According to vdW-DF-cx, BaAu2P4 (I4/mmm) (remark: without LO-TO splitting) has a highest zone-center phonon frequency of 454 cm⁻¹.
At the DFT-PBEsol level, MgYNO (P4/mmm) (remark: without LO-TO splitting) shows a highest zone-center phonon frequency of 519 cm⁻¹.
According to r2SCAN+rVV10, 2H-WTe2 (P63/mmc) (+1.6% uniaxial strain along [0001]) (remark: without LO-TO splitting) has a highest zone-center phonon frequency of 246 cm⁻¹.
At the DFT-PBEsol level, Hf2TaMo3 (Cmm2) (remark: without LO-TO splitting) shows a highest zone-center phonon frequency of 231 cm⁻¹.
At the HSE06+D3(BJ) level, sulfuryl azide fluoride (N3SO2F) (Cc) (under 1 GPa) (remark: without LO-TO splitting) shows a highest zone-center phonon frequency of 2363 cm⁻¹.
At the DFT-PBEsol level, PbSiCSn (R3m) (remark: without LO-TO splitting) shows a highest zone-center phonon frequency of 794 cm⁻¹.
According to DFT-PBEsol, Sr2MgPbS4 (P2/m) (remark: without LO-TO splitting) has a highest zone-center phonon frequency of 273 cm⁻¹.
According to EAM (force field), trinickel aluminide (Ni3Al) (Fm-3m) (remark: without LO-TO splitting) has a highest zone-center phonon frequency of 308 cm⁻¹.